PBEsol on r²SCAN+rVV10 geometries gives a slab model of the orthorhombic Pca21 ZrO₂ (111) surface (free-standing, 6 cation layers) (c-polarized, +P face with 1 extra OH⁻ and −P face with 1 extra H⁺, doped 2 Al for Zr with 1 O vacancy per 46 Å² cell, dopants at the −P surface) (remark: the same calculation in r2SCAN+rVV10 missed its lab check; includes a lasting rearrangement of the host) a segregation energy from the film's middle (negative if favorable) of -0.527 eV per Al.
PBEsol on r²SCAN+rVV10 geometries predicts that a free-standing (001) film of 6 cation layers cut from antipolar orthorhombic (Pbca) HfO2 (indexed on a 10.0 × 5.2 × 5.0 Å cell, bare, doped with 2 Al for Hf and 1 O vacancy per 52 Å² cell, dopants in the outermost cation layer) (remark: the same calculation in r2SCAN+rVV10 missed its lab check; the doped film is only metastable with the dopants in the middle) has a segregation energy from the film's middle (negative if favorable) of -1.188 eV per Al.